1. clean (0001) facet of Ru, reaction Ru(EtCp)2 → C14H17Ru* + H* (by C-H scission; Ru(EtCp)2 = bis(ethylcyclopentadienyl)ruthenium) at a full inhibitor layer of methoxytrimethylsilane (bound by SiMe3(OMe) → SiC4H11O* + ½ H2; 2.5 per nm²), less one molecule per cell,, 1.57 nm² periodic slab model: rev-vdW-DF2//r²SCAN+rVV10 (remark: not checked against measurements) energy change of reaction from isolated reactants to adsorbed products -0.62 eV
2. rhodium monosilicide (RhSi) [P213, no. 198], free-standing [100] NW (diameter 0.59 nm), 10 atoms/cell, cell formula Rh5Si5: DFT (r2SCAN) bond deficit of the ideal cut normalised to the bulk bond count (r_cut = 2.98 Å) 45 %, proportion of under-coordinated atoms in the unrelaxed, as-cut geometry 100 %
3. monoclinic HfO2 [P21/c], interstitial Li, net spin 1 μB at charge 0 and 0 μB at charge -1: DFT (r2SCAN) (remark: one charge is never the lowest (negative U); one charge would lose its carrier to a band; from an extrapolated curve; such barriers missed their lab check, and real ones can be far lower) Marcus barrier for electron capture in charge state 0 0.16 eV
4. 4H-SiC [P63mc], Ga on Si's site, 4H polytype, charge 0, spin 1/2, on the hexagonal site of Si, about C1 symmetry: r²SCAN on HSE06 geometries total spin population on the C atoms 0.95 electrons, total spin population on the Ga atoms 0.02 electrons, total spin population on the Si atoms 0.03 electrons
5. amorphous 3:1:1 indium-gallium-zinc oxide, In atom (bonded to 4 O; to 5 O without the defect; 2.71 Å from the defect) at an O vacancy (charge 0; the missing O was bonded to 3 In and 1 Ga; nearest metals Ga at 1.6 Å, In at 1.8 Å, In at 2.4 Å, In at 2.7 Å and In at 3.4 Å): DFT (r2SCAN) (remark: such values missed their lab check, which had only other elements; a learned potential made the glass) ¹¹⁵In quadrupolar coupling constant C_Q 258 MHz, EFG tensor asymmetry 0.13
6. clean (111) facet of Cu, reaction Hf(NMe2)4 → C8H23HfN4* + H* (by C-H scission; Hf(NMe2)4 = tetrakis(dimethylamido)hafnium) at a full inhibitor layer of butylphosphonic acid (bound by BuPO3H2 → PC4H10O3* + ½ H2; 5.4 per nm²), less one molecule per cell,, 1.48 nm² periodic slab model: rev-vdW-DF2//r²SCAN+rVV10 (remark: not checked against measurements; a surface atom is drawn up, over an unknown barrier; from a constrained structure, not a true saddle; the inhibitors move aside, over an unknown barrier; the reference layer relaxed to a lower form) saddle-point energy relative to the isolated reactants 2.72 eV, energy barrier with respect to the adsorbed state 3.18 eV
7. SiFI3* ⟶ SiFI2* + I* at the Si-terminated (011) facet of IrSi (lattice constants b < a < c): harmonic transition-state theory on rev-vdW-DF2 (remark: this method missed its lab check on barriers; no saddle, as the path falls straight to the products) log10 of the forward rate constant in s⁻¹ at 200 °C 12.8, log10 of the forward rate constant in s⁻¹ at 300 °C 12.7, log10 of the forward rate constant in s⁻¹ at 400 °C 12.6, base-10 logarithm of the per-site reverse rate constant in s⁻¹ at 300 °C and unit coverages -3.8, reactive sticking coefficient at 300 °C (log10) 0.0
8. pair of neutral Kr and Sn atoms in vacuum, spin-polarized (unrestricted), lowest state found: scalar-relativistic MP2 (remark: unlike r2SCAN's) twice the total spin projection (2S_z) at 0.5 Å 2